formula	space group	case	functional	remark	result	experimental value
marcasite-type RuSb2	-	+2% biaxial strain in the (001) plane	TPSS	-	strain energy per atom 16.28 meV atom⁻¹; average in-plane stress (tensile positive) 5.933 GPa	-
ordered Ga0.5Al0.5N	P3m1, #156	P3m1 order with 12% unlike pairs	LDA	doubtful: it includes the strain energy of another functional's geometry	total energy with respect to the P3m1 configuration with 25% unlike-atom pairs 0.070 meV atom⁻¹	-
CaCuP	P-62m, #189	-	PBEsol	-	G_VRH 47.74 GPa; E_VRH 120.5 GPa; elastic tensor component C11 129.5 GPa; elastic tensor component C12 55.61 GPa; elastic tensor component C13 56.83 GPa; elastic tensor component C33 169.1 GPa	-
Al2MnO4 spinel	Fd-3m, #227	-2.4% biaxial strain in the (001) plane	PBEsol	-	net magnetic moment μ 0.00 Bohr magnetons per atom	-
SnSi5C6	P3m1, #156	-	PET-OMat-S (machine-learned potential)	-	mean atomic volume 11.4 Å³/atom	-
Ga2Li	P6/mmm, #191	-	PBEsol	-	elastic tensor component C44 9.94 GPa; isotropic Poisson ratio (VRH) 0.322; polycrystalline P-wave velocity 3.989 km s⁻¹; transverse sound velocity vt of the polycrystalline aggregate 2.044 km s⁻¹; Debye temperature from elastic constants 265.8 K	-
β-Si3N4	P63/m	at 9 GPa	r2SCAN	-	calculated bandgap energy 5.11 eV	Si3N4 (amorphous) at ambient pressure: band gap 5.0 eV (298 K)
MoMnAs2Cl2	Cm, #8	-	rev-vdW-DF2	-	density of states within about 0.2 eV of the Fermi energy 0.482 states/eV per atom; spin polarization near EF -4.25 %; maximum spin magnetic moment on a single atom 2.635 Bohr magnetons	-
MoZrN2	R-3m, #166	-	PBEsol	-	mean atomic volume 10.8 Å³/atom	-
WCa2TeO8	I-4, #82	-3% biaxial strain in the (100) plane, other dimensions held	r2SCAN	doubtful	strain energy per atom 16.74 meV atom⁻¹	-
CrYO3	Pnma, #62	-0.5% biaxial strain in the (001) plane	PBE	not the ground state	maximum first-shell bond length around yttrium 2.666 Å; out-of-plane strain normal to (001) 0.461 %	-
La4N3F3	P2/m, #10	-3% biaxial strain in the (001) plane	HSEsol	-	calculated bandgap energy 1.73 eV	-
LaAgCu	P-6m2	+2.25% shear strain between [1-100] and [11-20]	PBE	-	density of states within about 0.2 eV of the Fermi energy 0.715 states/eV per atom; Fermi-surface average of vF 4.740 10⁵ m/s; strain energy per atom 0.156 meV atom⁻¹; shear stress 0.173 GPa	-
SiO2	Fd-3m, #227	+1.2% uniaxial strain along [001]	GLLB-SC	-	electron effective mass m* 0.62 mₑ	SiO2 (amorphous): electron mass 0.5 m_e (film, tunnelling effective mass, thermally grown thin oxide, Fowler-Nordheim tunnelling)
Al2FeCrGe2	P-4m2, #115	+2% biaxial strain in the (100) plane	PBEsol	-	net magnetic moment μ 0.49 Bohr magnetons per atom	-
NiCoRuSi6	Imm2, #44	-	PBE	-	density of states within about 0.2 eV of the Fermi energy 0.351 states/eV per atom	-